Calculated properties

a mean-field microkinetic model on rev-vdW-DF2 (worse than guessing on published processes) run on thermal ALD of TiSi2 on Si-terminated C49-TiSi2(021) (axes a < c < b) from Ti(N(CH3)2)3Cp, then Si2H6, doses: 10 Pa for 2 s then 100 Pa for 10 s, with 5 s purges (remark: this model missed its lab check; the model has no sink for the precursor's carbon, so any that stays limits growth; no growth of TiSi2, with solid Si3N4 favoured; that may be false, as this functional puts deposition too far uphill) finished: net Si growth per cycle (100 °C) = 0.00 atoms/nm², net Ti growth per cycle (100 °C) = 0.00 atoms/nm²